Simulation summary

With HSE06-D3(BJ)//r2SCAN+rVV10, we obtain for the reaction O-SiH(NMe2)(OH)* + H2O → O-SiH(OH)2* + HNMe2 (co-reactant's ligand exchange; following O-H* + SiH(NMe2)3 → O-SiH(NMe2)2* + HNMe2 and then O-SiH(NMe2)2* + H2O → O-SiH(NMe2)(OH)* + HNMe2; the grafted Si is bonded to one O of the surface) on (101)-oriented alpha-cristobalite SiO2 with a silanol number of 4.9 OH/nm2 (all single silanols) (1.63 nm² cell) (remark: not checked against measurements) an adsorption energy before reaction (negative if bound) of -0.87 eV, a reaction energy (from the separated reactants to the separated products) of 0.05 eV and a reaction energy (from the separated reactants to the separated products, at the best site found) of -0.49 eV.